Computed values

## Y2TeO6 in R-3, neutral Te interstitial, 36-atom cell, from the pure elements
DFT (PBE) results
remark: doubtful: it includes the strain energy of another functional's geometry
energy of formation: 2.43 eV

## W2MoSi6 in C222, neutral Mo(Si) (next to 3 Mo, 5 Si and 2 W), 36-atom cell, chemical potentials of the pure elements
DFT (PBEsol) results
energy of formation: 2.86 eV

## BN in P-6m2, neutral Va(B) (site 2 of 2), nitrogen-rich, 36 atoms/cell
SevenNet-l3i5 (machine-learned potential) results
remark: doubtful: it includes the strain energy of another functional's geometry
energy of formation: 7.59 eV

## GaAl2Sb3 in Cm, neutral Va(Sb) (site 1 of 4), 36-atom cell, chemical potentials of the pure elements
PET-OMat-S (machine-learned potential) results
energy of formation: 2.94 eV

## HfPtSi2 in Pmn21, neutral Pt-on-Si antisite (next to 4 Hf, 3 Pt and 3 Si), 32-atom cell, from the pure elements
DFT (PBEsol) results
energy of formation: -0.91 eV

## ordered CuCl0.5Br0.5 in P213, neutral Va(Cu) (next to 1 Br, 3 Cl and 1 Cu), 32-atom cell, chemical potentials of the pure elements
MACE-MPA-0 (machine-learned potential) results
energy of formation: -0.91 eV

## GaAl5As6 in Pmm2, neutral Va(Al) (site 1 of 3), 24-atom cell, chemical potentials of the pure elements
PBE+D3(BJ) results
remark: doubtful: it includes the strain energy of another functional's geometry
energy of formation: 3.92 eV

## CaCd3 in Pm-3m, neutral Ca(i), cadmium-rich, 32 atoms/cell
PET-OMat-S (machine-learned potential) results
energy of formation: 0.01 eV